First-principles data

| Compound | Space group | Case | Theory | Remark | Result |
|---|---|---|---|---|---|
| TaTi₂Ru₃ | P4/mmm, No. 123 | - | DFT-LDA | doubtful: it includes the strain energy of another functional's geometry | formation energy -0.6 eV per atom |
| CdBe₅S₄Te₂ | P3m1, No. 156 | - | SevenNet-0 (machine-learned potential) | - | volume 19 Å³ per atom |
| TaNbTiSnS₈ | P1̄, No. 2 | - | HSE12s+SOC | - | density of states within about 0.4 eV of the Fermi level 0.346 states/eV per atom |
| LiC₂Se₂ | C2/m, No. 12 | - | r2SCAN meta-GGA | - | volume 21 Å³ per atom |
| CuV₂O₄ | Fd3̄m, No. 227 | - | PET-OMat-S (machine-learned potential) | not the ground state | volume 11 Å³ per atom |
| NaAg₂GaCl₆ | R3, No. 146 | - | HSE06 hybrid DFT | - | calculated smallest direct gap 3.639 eV |
| YGaF₆ | R3̄, No. 148 | - | HSE06 hybrid DFT | - | calculated band gap 9.2 eV |
| Ti₃AgN₂ | P6₃/mmc, No. 194 | - | DFT (PBEsol) | - | volume 12 Å³ per atom |
| RuAuZn₂ | Fm3̄m, No. 225 | - | HSE06 hybrid DFT | without LO-TO splitting | highest zone-center phonon 201 cm⁻¹ |
| CsNaLiTaS₄ | I4̄, No. 82 | pressurized to 3 GPa | HSE06 hybrid DFT | - | calculated band gap 3.5 eV |
| LiScRhP | F4̄3m, No. 216 | - | PET-MAD-S 1.6 (machine-learned potential) | - | lowest optical phonon at the zone centre (negative if imaginary) 165.8 cm⁻¹ |
| TaMoCSe₂ | P3m1, No. 156 | - | rVV10 | - | bulk modulus 70 GPa |
| SrCa₅P₃At₃ | Cm, No. 8 | - | r2SCAN meta-GGA | - | hole mass (harmonic mean over directions) 0.651 m_e; highest zone-centre vibration of the computed cell 267.2 cm⁻¹; energy of mixing from Sr2PAt and Ca2PAt in the R-3m structure 4.126 meV/atom |
| Sn₂Se | P6₃/mmc, No. 194 | - | vdW-DF3-opt1 | - | formation energy -0.2 eV per atom |
| MgCd₂HgS₄ | Pm, No. 6 | - | r2SCAN meta-GGA | - | lattice constant a 6.724 Å; lattice constant b 4.141 Å; lattice constant c 7.136 Å; density 4.829 g/cm³; mean distance to the nearest neighbour 2.499 Å; β of the conventional cell 90.04 ° |
| VGa | Cmcm | - | HSE12 | - | density of states within about 0.2 eV of the Fermi level 0.203 states/eV per atom; mean Fermi velocity 4.981 10⁵ m/s |